At the DFT (r2SCAN) level, ScGa2In3N6 [C2/m] (+3% uniaxial strain along [001]) shows a V/N of 11.6 Å3/atom. At the DFT-PBE level, Nb2CoB2 [P4/mnc] shows a largest atomic spin magnetic moment of 1.180 Bohr magnetons.